First-principles data

compound; symmetry; case; theory; net spin moment of the cell [μB]; largest spin moment on one atom [μB]
trigonal In3NP2; P3m1, No. 156; neutral vacancy on the In sublattice (next to 1 N), in-plane biaxial strain of +0.8%, (0001) orientation (pseudocubic {111}), 24-atom simulation cell; PBEsol+D3(BJ); 1.075; 0.304